Simulation summary

compound, system, functional, remark, result
amorphous Zn2SiO4, "reaction Zn-O + CH3OH → Zn-OCH3 + H-O of one molecule with one Zn-O bond, at one 3.34 Å bond picked for a low transition state, with the attacked Zn bonded to 3 O, and the leaving O to 1 Si and 2 Zn at angles of 65°, 113° and 139° to the bond, in the product", r²SCAN+rVV10, a learned potential made the glass; other bonds change too; the molecule splits at another bond first; the attacked bond doesn't fully break, distance from the attacked Zn to the leaving O 3.20 Å; distance from the attacked Zn to the molecule's O 1.96 Å; distance from the molecule's O to the transferred H 2.54 Å; distance from the leaving O to the transferred H 1.02 Å
amorphous InGaZnO4, "reaction Zn-O + H2 → Zn-H + H-O of one molecule with one Zn-O bond, at one 2.05 Å bond picked for a low transition state, with the attacked Zn bonded to 4 O, and the leaving O to 2 Ga and 2 Zn at angles of 99°, 113° and 126° to the bond, in the product", r²SCAN+rVV10, a learned potential made the glass; other bonds change too; reducing the cations instead may be far more favourable, distance from the attacked Zn to the leaving O 2.94 Å; distance from the attacked Zn to the molecule's attacking H 1.59 Å; distance from the molecule's attacking H to the transferred H 1.62 Å; distance from the leaving O to the transferred H 1.00 Å